Within rev-vdW-DF2, TlBiO2 [Pm] is found to have a calculated density of 9.22 g/cm^3.
In3S4 [C2/m] was studied in r²SCAN, where its calculated density equals 4.92 g/cm^3, its energy above the lowest-energy combination of other phases equals 48 meV atom⁻¹, its cohesive energy Ec equals 3.40 eV/atom and its electronic DOS g(EF) equals 0.17 per eV per atom.
Within r²SCAN, Sc2GaSi [Amm2] is found to have a calculated density of 4.10 g/cm^3, an energy above the lowest-energy combination of other phases of -11 meV atom⁻¹, a cohesive energy Ec of 4.68 eV/atom and an electronic DOS g(EF) of 0.61 per eV per atom.
Within r²SCAN, La2RhIrB2 [P21] is found to have a calculated density of 8.59 g/cm^3, an energy above the lowest-energy combination of other phases of 33 meV atom⁻¹, a cohesive energy Ec of 6.21 eV/atom and an electronic DOS g(EF) of 0.25 per eV per atom.